DFT results

CaLaPd (space group I4mm), Pd 3d5/2 core level | HSE06 | core-level binding energy referenced to the Fermi level: 334.30 eV
CoSeO3·H2O (space group P21/c) | HSE06 | electronic dielectric constant: 3.14 | refractive index (RI): 1.77 | Δn: 0.153 | reflectivity below the band gap: 0.078 | electronic polarizability: 8.56 Å³ per formula unit
413 MAX phase AlTi4N3, holes in the valence band | r2SCAN+SOC (remark: The undoped crystal's own electrons and holes change the coefficient by 10 μV/K or more up to 10²¹ per cm³ at 300 K, up to 10²¹ at 600 K and up to 10²¹ at 900 K, and the second set's often at heavier doping and lower temperature too. Those values, of which some even have their sign reversed, hang on the overlap, and on giving electrons and holes the same relaxation time. r2SCAN can close a real gap. HSE06 gives these bands no gap) | Seebeck coefficient (1e+18 cm⁻³ doping, 900 K): -42 μV K⁻¹ | Seebeck coefficient (1e+19 cm⁻³ doping, 900 K): -42 μV K⁻¹ | Seebeck coefficient (1e+20 cm⁻³ doping, 900 K): -40 μV K⁻¹ | Seebeck coefficient (1e+21 cm⁻³ doping, 900 K): -18 μV K⁻¹
NbOBr3 (space group P-421m) | r2SCAN and r2SCAN+rVV10 (remark: signs depend on the cell's orientation) | r63^el: -0.04 pm/V | r41^el: -0.04 pm/V
GaNb3O9 (space group Pmc21), holes | r2SCAN+SOC | Seebeck coefficient (1e+18 cm⁻³ doping, 300 K): 691 μV K⁻¹ | Seebeck coefficient (1e+19 cm⁻³ doping, 300 K): 493 μV K⁻¹ | Seebeck coefficient (1e+20 cm⁻³ doping, 300 K): 297 μV K⁻¹ | Seebeck coefficient (1e+21 cm⁻³ doping, 300 K): 112 μV K⁻¹
TmBi2O4I (space group P4/mmm) | r2SCAN | static dielectric constant κ: 24.0
calcite-type AlBO3 (space group R-3c), holes | HSE06+SOC | Seebeck coefficient (1e+18 cm⁻³ doping, 300 K): 654 μV K⁻¹ | Seebeck coefficient (1e+19 cm⁻³ doping, 300 K): 456 μV K⁻¹ | Seebeck coefficient (1e+20 cm⁻³ doping, 300 K): 262 μV K⁻¹ | Seebeck coefficient (1e+21 cm⁻³ doping, 300 K): 100 μV K⁻¹
SbO2 (space group Pnna), holes in the valence band | r2SCAN+SOC | Seebeck coefficient (1e+18 cm⁻³ doping, 600 K): 768 μV K⁻¹ | Seebeck coefficient (1e+19 cm⁻³ doping, 600 K): 569 μV K⁻¹ | Seebeck coefficient (1e+20 cm⁻³ doping, 600 K): 371 μV K⁻¹ | Seebeck coefficient (1e+21 cm⁻³ doping, 600 K): 175 μV K⁻¹